DFT results

Crystal & Symmetry & System & Method & Remark & Result \\
\hline
Y$_{2}$RuCo & - & thin film exposing the (110) face, about 7 Å thick & GGA-PBEsol & - & lattice constant a 4.703 Å; lattice constant b 6.651 Å; mean distance to the nearest neighbour 2.800 Å; height between the outermost atoms 4.815 Å \\
Bi$_{5}$SbSe$_{2}$Te$_{7}$ & Cm & - & HSE06+D3 & - & computed smallest direct gap 0.606 eV \\
rhombohedral diarsenic tritelluride & - & Cr$_{Te}$ (3-fold site), 1 in 21 & DFT-LDA & doubtful: the moment doesn't fit the electron count, so bands are partly filled on this k-mesh & net spin moment of the cell 3.231 μB; largest spin moment on one atom 2.912 μB \\
Mn$_{2}$Pd$_{3}$Ag$_{6}$ & C2/m & - & GGA-PBEsol & - & mean distance from Ag to its 12 nearest neighbours 2.804 Å \\
ZrTaW$_{4}$ & P6$_{3}$mc & - & GGA-PBEsol & - & volume 17.6 Å³ per atom \\
La$_{4}$Cu$_{2}$O & I4/mmm & (100) surface, 7.4 Å film & HISS & - & computed band gap 0.00 eV \\
ordered CSi$_{0.5}$Ge$_{2.5}$ & Pm & - & WC & doubtful: it includes the strain energy of another functional's geometry & energy of mixing from CSi3 and CGe3 in the Pmmn structure 4.616 meV/atom \\
NbMo$_{8}$ & I4/mmm & (110) surface, 20.0 Å film & DFT-LDA & doubtful: it includes the strain energy of another functional's geometry & surface energy 3.38 J/m² \\
Ti$_{4}$SnC$_{2}$Se & P-6m2 & neutral Ti$_{Sn}$, 32-atom cell & WC & - & density of states within about 0.4 eV of the Fermi level 0.547 states/eV per atom \\
Sr3MgAg8 & Cm & neutral Mg-on-Sr antisite (next to 12 Ag, 3 Mg and 1 Sr), 36-atom cell & HSEsol & - & density of states within about 0.4 eV of the Fermi level 0.400 states/eV per atom \\
NbNi3 & - & (0001) film, about 13 Å thick & vdW-DF & - & work function 4.57 eV \\
TiVMoCo & F-43m & (110) surface, 6.3 Å film & HSE06 hybrid DFT & doubtful: it includes the strain energy of another functional's geometry & surface energy 2.97 J/m² \\
KN3 & R-3m & (11-20) surface, 4.1 Å film & r2SCAN meta-GGA & - & electron affinity 0.66 eV \\
Sc2CF2 & P-3m1 & - & HSE06+D3 & - & computed smallest direct gap 2.404 eV \\
AgAuP$_{2}$O$_{4}$ & Pm & - & r2SCAN+D3(BJ) & - & computed band gap 0.39 eV \\
SnSi$_{2}$Ge$_{3}$ & Pmm2 & Al$_{Sn}$ (site 2 of 2), 1 in 8 & DFT-LDA & - & substitution energy 0.04 eV \\
infinite-layer SrCuO$_{2}$ & - & - & PET-OMAD-S (machine-learned potential) & - & shear modulus (Hill average) 65.63 GPa; Young's modulus (Hill average) 166.4 GPa; elastic constant C11 258.6 GPa; elastic constant C12 125.8 GPa; elastic constant C13 47.67 GPa; elastic constant C33 168.9 GPa \\
L12 TaIr3 & Pm-3m & Nb substituting for Ta, 1 in 8 & r2SCAN meta-GGA & - & density of states within about 0.4 eV of the Fermi level 0.360 states/eV per atom \\
Ru$_{5}$Si$_{3}$ & P6$_{3}$/mcm & neutral Ru$_{Si}$, 32-atom cell, Si-rich & PET-MAD-S 1.6 (machine-learned potential) & - & formation energy 3.80 eV \\
TiAuZnGa & Pmmm & Mg$_{Zn}$, 1 in 8 & BEEF-vdW & - & density of states within about 0.4 eV of the Fermi level 0.634 states/eV per atom \\
La$_{2}$Y$_{4}$LiAg$_{5}$ & I4/mmm & - & GGA-PBEsol & - & formation energy -0.24 eV per atom \\
CdZn$_{2}$S$_{2}$Te & Imm2 & Cu$_{Zn}$, 10% Cu & HSE06 hybrid DFT & - & computed widest gap near the Fermi level 1.294 eV; computed gap between filled and empty levels 0.000 eV \\
NbAu & P4/mmm & - & rev-vdW-DF2 & doubtful: it includes the strain energy of another functional's geometry & formation energy -0.13 eV per atom \\
La$_{3}$Pt$_{4}$Cd$_{4}$ & Immm & - & GGA-PBEsol & - & formation energy -0.73 eV per atom \\
LaRhGe & P6$_{3}$/mmc & - & HSE06 hybrid DFT & - & density of states within about 0.2 eV of the Fermi level 0.755 states/eV per atom \\
Mg$_{3}$CrPt$_{12}$ & P4/mmm & - & GGA-PBEsol & - & density of states within about 0.4 eV of the Fermi level 0.823 states/eV per atom; spin polarisation near the Fermi level 16.32 %; largest spin moment on one atom 2.233 μB \\
ZrTiB4 & P6/mmm & Nb substituting for Ti, 25% Nb & r2SCAN meta-GGA & - & density of states within about 0.4 eV of the Fermi level 0.155 states/eV per atom \\
RbLiCl2 & P4/nmm & (100) surface, 11.8 Å film & HSE06 hybrid DFT & - & surface energy 0.18 J/m² \\
Fe$_{3}$Si (triiron silicide) & P4/mmm & neutral Fe$_{Si}$, 32-atom cell, Fe-rich & GGA-PBEsol & - & formation energy 0.11 eV \\
Ca$_{2}$MnSbO$_{6}$ & P2$_{1}$/m & - & r2SCAN meta-GGA & not the ground state & largest spin moment on one atom 3.481 μB \\
MnFe$_{3}$PtNi$_{3}$ & P4mm & - & HSE06 hybrid DFT & - & magnetic moment 2.06 μB per atom \\
Sc4AgIn2Ga & R-3m & (10-10) surface, 7.0 Å film & WC & - & density of states within about 0.2 eV of the Fermi level 0.915 states/eV per atom \\